Computed values

* hydroxylated anatase TiO$_{2}$(001) surface (4.7 terminal OH/nm²), surface O atom (bonded to Ti; accepting an H bond from N, accepting an H bond from O; 0.2 Å below the adsorbate-free surface's top heavy atom) beside reacted NEt3 (turned into C6H16N (with H from the slab, with no bond to the surface)), adsorbed at an areal density of 0.78/nm²: r²SCAN+rVV10 (remark: the real surface's full reconstruction is left out; other products may be lower) bond length O-Ti 1.72 Å, hydrogen-bond length from H to its acceptor (accepted from O) 1.49 Å, hydrogen-bond length from H to its acceptor (accepted from N) 1.54 Å